{"formula": "C on Si's site with added F near the interface of SiO2 on the polar faces of 4H-SiC", "case": "3.2 Å into the 4H-SiC from interface 1, the Si face, (0001), of 4H-SiC against SiO2", "xc": "TASK", "remark": "one site in one model; its depth differs with its charge; the same calculation in HSE06 missed its lab check", "transition level above valence band of 4H-SiC (+1/0) [eV]": 1.61, "transition level above valence band of 4H-SiC (0/-1) [eV]": 2.33}